1. In-Ga-O in the amorphous phase (In:Ga at. ratio 2:1), In atom (bonded to 6 O; 3.57 Å from the defect) at interstitial H (charge +1; as a hydroxyl; nearest metals Ga at 2.5 Å, Ga at 2.6 Å, Ga at 2.6 Å, In at 2.8 Å and In at 2.9 Å): DFT (r2SCAN) (remark: such values missed their lab check, which had only other elements; a learned potential made the glass; the sign means little, as η is near 1) quadrupole coupling C_Q of ¹¹⁵In -240 MHz, field-gradient asymmetry η 0.97
2. gaseous BCl(NMe2)2, name: chlorobis(dimethylamino)borane: binary-encounter-Bethe (BEB) theory on Hartree-Fock orbitals with an ωB97M-V threshold (remark: not checked against measurements) electron-impact ionization rate coefficient (Maxwellian electrons, kT = 2 eV) 5.1e-16 m³/s, electron-impact ionization rate coefficient (Maxwellian electrons, kT = 3 eV) 3.8e-15 m³/s, electron-impact ionization rate coefficient (Maxwellian electrons, kT = 5 eV) 2.4e-14 m³/s, electron-impact ionization rate coefficient (Maxwellian electrons, kT = 10 eV) 1.3e-13 m³/s
3. interstitial O in amorphous In-Ga-Zn-O with an In:Ga:Zn atomic ratio of 2:1:1, at a site where it rests at charge 0 as a peroxide ion, with O bonded to Ga at 1.87 Å, In at 2.22 Å, and O bonded to Zn at 2.12 Å, In at 2.13 Å, In at 2.50 Å, Fermi level at the conduction band minimum, against ½O2: HSE06 (relaxed in HSE06) (remark: a learned potential made the glass; not checked against measurements, and a related check on crystals missed; one site in one model; includes a lasting rearrangement of the glass) formation energy (charge -1) 0.59 eV, formation energy (charge -2) -0.74 eV
4. gaseous IrClBr3, name: tribromochloroiridium: B2GP-PLYP-D3(BJ)//ωB97X-D3(BJ) (remark: a ground state's spin is unsure) electronic energy of the quartet relative to the doublet 0.10 eV
5. reaction Mo((CH3)3CN)2(N(CH3)2)2(g) + 6 HCHO(g) → Mo(s) + 4 C2H2(g) + 4 HCN(g) + 6 CO(g) + 15 H2(g): rev-vdW-DF2 (remark: this method missed its lab check, putting depositions too far uphill) electronic reaction energy 22.83 eV, reaction free energy with each gas at 1 bar (200 °C) 4.87 eV, reaction free energy with each gas at 1 bar (300 °C) 1.88 eV, reaction free energy with each gas at 1 bar (400 °C) -1.15 eV
6. AlN (aluminium nitride), point defect Sn_Al, lowest-energy structure taken separately for each charge: DFT (r2SCAN) (remark: not checked against measurements) relaxation volume (charge +1, Fermi level at the valence band top) 7.9 Å³, relaxation volume (charge +1, Fermi level at the conduction band bottom) 14.7 Å³, slope of the formation energy with tensile biaxial strain in the (001) plane (charge +1, Fermi level at the valence band top) -49 meV/%, slope of the formation energy with tensile strain under uniaxial stress along [100] (charge +1, Fermi level at the valence band top) -18 meV/%
7. Si(111):H, one H on each top Si atom, after substituting F for 2.6 H per nm², reaction H(surface) + 1/2 F2(g) → F(surface) + 1/2 H2(g), 1.15 nm² supercell: RPBE//r²SCAN+rVV10 (remark: r2SCAN+rVV10 missed its lab check on metals) mean reaction energy (from zero up to this coverage) -3.54 eV
8. low-density amorphous InGaZnO4 (4.75 g/cm³), O atom (neighbours Ga at 1.84 Å (which has 4 O), Zn at 1.89 Å (3 O), In at 2.09 Å (4 O); 2.82 Å from the defect) at an O vacancy (charge +2; the missing O was bonded to 1 In, 1 Ga and 1 Zn; nearest metals In at 2.3 Å, Zn at 2.4 Å, Ga at 2.7 Å, Zn at 2.9 Å and Zn at 3.5 Å), 1 eV line broadening, absolute energy scale set by the measured peak of ZnO: r²SCAN with a full core hole (remark: not checked against measurements; a learned potential made the glass; includes a lasting rearrangement of the glass) peak cross-section of the O K-edge absorption (1st of 3 peaks) 1.26 Mb, peak cross-section of the O K-edge absorption (2nd of 3 peaks) 0.76 Mb, peak cross-section of the O K-edge absorption (3rd of 3 peaks) 0.68 Mb
9. TiBr4 adspecies on the Al termination of Al3Ti(110): RPBE//rev-vdW-DF2 (remark: the same calculation in rev-vdW-DF2 missed its lab check; the program warned about an electronic state) adsorption energy (negative if bound) -1.00 eV, formation energy (against Ti(s), HBr(g) and H2(g)) -5.76 eV
10. tBuNH2 adsorbed on amorphous HfO2 with 6.7 OH per nm², molecularly adsorbed at 0.84 per nm²: r²SCAN+rVV10 (remark: one small patch, and a learned potential made the glass) deformation energy of the surface 0.26 eV, deformation energy of the adsorbate 0.05 eV, interaction energy of the deformed adsorbate and surface -1.69 eV, nonlocal dispersion term of the adsorption energy -0.48 eV
11. bare Co(0001), surface Co atom (bonded to 9 Co, and to Cl of the adsorbate; level with the adsorbate-free surface's top heavy atom; one of 6 alike) beside reacted MoOCl4 (split into Cl2MoO (on Co) and 2 × Cl (on Co)), coverage 1.19 per nm²: r²SCAN on r²SCAN+rVV10 geometries (remark: other products may be lower) Bader charge of Co (ground state) 0.13 e, Bader charge of Co (with the core hole, counting its charge) 0.01 e, local spin moment of Co (ground state) 1.85 μB, local spin moment of Co (with the core hole) 0.51 μB, range of the initial-state Co 2p3/2 shifts over the like atoms (highest less lowest) 0.09 eV
12. bare Ru(0001), reaction Ru(tmm)(CO)3 → Ru(tmm)(CO)2* + CO* (Ru(tmm)(CO)3 = tricarbonyl(trimethylenemethane)ruthenium) at a full inhibitor layer of methanethiol (bound by MeSH → CH3S* + ½ H2; 6.3 per nm²), less one molecule per cell,, 1.57 nm² cell, gas at 10 Pa: transition-state theory on r²SCAN+rVV10 (remark: not checked against measurements; a spectator ligand has slipped on or left its metal; from a constrained structure, not a true saddle; the inhibitors move aside, over an unknown barrier; the top may be a constrained point on the way into the layer; with estimated vibrations) log10 of the net rate per site in s⁻¹, ignoring competing reactions (150 °C) -9.0, log10 of the net rate per site in s⁻¹, ignoring competing reactions (250 °C) -7.6, log10 of the net rate per site in s⁻¹, ignoring competing reactions (350 °C) -6.6
13. organosilicate glass (SiCOH) in porous form (methyl:Si = 2:3, cell formula Si27C18O45H54), reaction Si-O + H2O → Si-OH + H-O of one molecule with one Si-O bond, molecular precursor state at one 133° Si–O–Si bridge selected for a low transition state, bond to be broken 1.61 Å, 4 O on the attacked Si, 2 Si on the leaving O: r²SCAN+rVV10 (remark: the glass is a bond-switching model) Bader charge of the attacked Si 3.26 e, Bader charge of the leaving O -1.63 e, Bader charge of the molecule's O -1.23 e, Bader charge of the transferred H 0.63 e
14. a-Si2N2O with mixed termination (1.7 NH2 + 3.4 OH + 3.4 NH per nm²), reaction C3H9OSi* + H* → C3H10OSi at a full inhibitor layer of (dimethylamino)trimethylsilane (bound by SiMe3(NMe2) + H* → SiC3H9* + C2H7N; 2.5 per nm²), surface cell area 1.18 nm²: transition-state theory on r²SCAN+rVV10 (remark: this method missed its lab check on layers' densities and losses; an upper limit; from a constrained structure, not a true saddle; its edge-sharing tetrahedra may be unusually reactive; one patch of a glass that a learned potential made; the loss may only thin the layer; the slab has a lower form; with estimated vibrations) log10 of the net rate per site in s⁻¹, ignoring competing reactions (150 °C) -31.1, log10 of the net rate per site in s⁻¹, ignoring competing reactions (250 °C) -22.6, log10 of the net rate per site in s⁻¹, ignoring competing reactions (350 °C) -16.8, log10 of the net rate per site in s⁻¹, ignoring competing reactions (450 °C) -12.6
15. the reaction AlH(CH3)2Cl* → AlH(CH3)2* + Cl* on Al-terminated θ-CuAl2(001): harmonic transition-state theory on RPBE//rev-vdW-DF2 log10 of the backward rate constant in s⁻¹ (300 °C, per site at unit coverages) 10.1
16. the aqueous cleavage of the Mo-O bond of MoO2(OH)-OMoO2OH (a cluster model of MoO3) by OH⁻, 3 further explicit waters, etchant at 1 mol/L, hydrolysis: ωB97M-V/C-PCM//B3LYP-D4 (remark: this method missed its lab check; includes the metal's uptake of water; the metal may hold too few waters; forms with a further bridge, which can be much lower, were left out) Gibbs energy of the reactant complex relative to the separated reactants (25 °C) -112.8 kJ/mol, Gibbs energy of the transition state relative to the separated reactants (Mo-O breaks, 25 °C) -91.9 kJ/mol, Gibbs energy of the product complex relative to the separated reactants (25 °C) -98.4 kJ/mol
17. ZnO (P63mc) at a doping level of 1.2×10²¹ cm⁻³ (2.78% substitution of O by Br), neutral dopants in a periodic supercell, undoped r2SCAN lattice parameters, without SOC: DFT (r2SCAN) (remark: not checked against measurements) number of free electrons per dopant 1
18. gas-phase reaction HfCp2Cl2 + SiH3NHSiH3 → Hf(N(SiH3)2)CpCl2 + CpH, second reactant: a molecular model of an imide bridge; surface modeled: silicon nitride: PBE0-D3(BJ)//ωB97X-D3(BJ) (remark: not checked against measurements) reaction enthalpy at 298 K 51.2 kJ/mol
19. *SiClF2 → *SiClF + *F on NiSi2(111) (Si-terminated): optB88-vdW//rev-vdW-DF2 (remark: the same calculation in rev-vdW-DF2 missed its lab check) activation barrier from the adsorbed reactant 1.07 eV
20. amorphous Al2O3 surface with OH at an areal density of 7.2 nm⁻², C atom (bonded to H, C and N; one of 2 alike) of intact adsorbed 1,3-dimethylimidazol-2-ylidene, 0.90 nm⁻² coverage: PBEsol ΔSCF on r²SCAN+rVV10 geometries (remark: not checked against measurements; one small patch, and a learned potential made the glass; the surface is metastable, as it has a lower form) core-level C 1s binding-energy shift (relative to C bonded to H, C and N in gaseous IMe) 0.67 eV
21. one Ir atom on free-standing monolayer 1H-WSe2 with O in place of one Se of the upper face: RPBE on r²SCAN+rVV10 geometries (remark: not checked against measurements; the saddle is unconfirmed; a trap on the path costs more to leave; from below, a trap on the path costs more to leave) barrier to pass through the sheet from where it lands (from above) 1.60 eV, barrier to pass through the sheet from where it lands (from below) 2.01 eV
22. amorphous indium gallium zinc oxide with an atomic ratio of In:Ga:Zn = 1:3:6, Zn atom (bonded to 4 O; 3.21 Å from the defect) at an O vacancy (charge 0; the missing O was bonded to 1 In and 2 Zn; nearest metals Zn at 1.6 Å, Zn at 1.7 Å, In at 1.9 Å, Zn at 3.0 Å and Zn at 3.0 Å): HSE06 on r²SCAN geometries (remark: such values missed their lab check; a learned potential made the glass; the sign means little, as η is near 1) quadrupole coupling C_Q of ⁶⁷Zn -20.7 MHz
23. wet-etch step in which aqueous OH⁻ and N(CH3)4⁺ together break the Si-O bond of the SiO2 model Si(OH)F2-OSiH3, explicit solvation by 3 extra waters, 1 molar etchant in preassociated form, associative channel: ωB97M-V/SMD//B3LYP-D4 (remark: this method missed its lab check; the change with temperature is unreliable) Gibbs energy barrier at 80 °C (largest rise from the reactants or any minimum reached first) 60.0 kJ/mol, log10 of the Eyring rate per bond in s⁻¹ (80 °C, 1 mol/L of preassociated etchant) 4.0
24. MgO (magnesia), point defect O_i, charge +1, spin 1/2, about C2h symmetry, nucleus: Mg with 6 O at 1.94 to 2.17 Å, 1.95 Å from the atom with the most spin, mean of 4 alike: DD-PBE0 on HSE06 geometries quadrupole coupling eQVzz/h of ²⁵Mg -7.63 MHz, net spin on the atom (in its Voronoi cell) -0.002 electrons
25. Mo substituting for one Al atom at a depth of 2.7 Å in Al-terminated γ-TiAl(110), indexing convention: 4 atoms per unit cell: RPBE on rescaled rev-vdW-DF2 geometries (remark: the same calculation in rev-vdW-DF2 missed its lab check on pure metals) substitution energy (Mo taken from solid Mo, Al returned to solid Al) 0.76 eV, segregation energy (from the like site 5.5 Å deep, negative if this site is favored) 0.09 eV
26. ordered Sc0.125Al0.875N (Cm), point defect Ni_Sc, ordered alloy: hybrid DFT (HSE06) (remark: this method missed its lab check on levels) emission width at 300 K (electron capture at charge 0) 0.60 eV
27. gaseous SiFBr3, name: tribromofluorosilane: B2GP-PLYP-D3(BJ)//ωB97X-D3(BJ) (remark: not checked against measurements) adiabatic electron affinity 1.03 eV, anion vertical detachment energy 2.80 eV
28. amorphous In-Ga-Zn oxide (In:Ga:Zn = 1:3:2), In atom (bonded to 4 O; to 5 O without the defect; 3.36 Å from the defect) at an O vacancy (charge +2; the missing O was bonded to 1 In, 1 Ga and 1 Zn; nearest metals In at 2.4 Å, Zn at 2.4 Å, Ga at 3.2 Å, Ga at 3.3 Å and In at 3.4 Å): DFT (r2SCAN) (remark: not checked against measurements; a learned potential made the glass; includes a lasting rearrangement of the glass; without the cell's charged background, about 0.2 eV higher per unit of positive charge; with the core hole its sign may differ) initial-state In 1s binding-energy shift (relative to its element's mean in the defect-free film) 0.41 eV, initial-state In 1s binding-energy shift (relative to the same atom without the defect) 0.12 eV
29. 4H-carborundum (P63mc), point defect B_C, 4H polytype, charge 0, spin 1/2, on the quasi-cubic site of C, about C1 symmetry, nucleus: Si with 3 C at 1.89 to 1.90 Å and 1 B at 1.92 Å, 1.92 Å from the atom with the most spin, mean of 2 alike: r²SCAN on HSE06 geometries (remark: the isotropic part lacks core polarization) isotropic ²⁹Si hyperfine coupling a 21.0 MHz, axial ²⁹Si hyperfine coupling b (A∥ = a + 2b) 0.54 MHz
30. gas-phase ion-pair formation e⁻ + Ti(NH2)(NMe2) → Ti(NMe2)⁺ + NH2⁻ + e⁻: r²SCAN-D4//ωB97X-D3(BJ) (remark: not checked against measurements; a structure keeps a stray imaginary mode) thermochemical threshold energy at 0 K 9.34 eV
31. amorphous indium gallium zinc oxide with an atomic ratio of In:Ga:Zn = 5:1:3, O atom (neighbours Ga at 1.84 Å (which has 4 O), Ga at 1.91 Å (3 O), In at 2.16 Å (6 O); 3.09 Å from the defect) at an O vacancy (charge 0; the missing O was bonded to 2 In, 1 Ga and 1 Zn; nearest metals Ga at 1.7 Å, Zn at 1.7 Å, In at 2.5 Å, In at 3.0 Å and Ga at 3.5 Å): LAK on r²SCAN geometries (remark: such values missed their lab check; a learned potential made the glass) quadrupole coupling C_Q of ¹⁷O 4.71 MHz, field-gradient asymmetry η 0.45
32. S substituting for Cu at the coincidence interface of Al-terminated θ-CuAl2(001) with O-terminated α-quartz SiO2(0001), one solute atom per 1.08 nm², matched at 3:5 surface cells, rotated by 15°, SiO2 strained by 3.5% and -0.4%: DFT (PBEsol) (remark: the same calculation in r2SCAN missed its lab check; an idealized interface, with no sites tried inside the SiO2; the partner has distorted; the conductor would break within itself first; the fracture surfaces are metastable; the bare oxygen-rich face may have a lower form) Rice-Wang change in the work of separation per solute atom (negative if embrittling) (solute on the CuAl2 fracture surface) 0.09 eV